Crystal & System & Functional & Distance between the B and N atoms that become bonded in the reaction [Å] & MBO(B–N) for the bond formed during the reaction \\
\hline
reactant complex of the gas-phase ligand exchange Sn(N(CH3)2)4 + BH3 → SnH(N(CH3)2)3 + BH2N(CH3)2 & singlet & ωB97X-D3(BJ) & 1.62 & 0.70 \\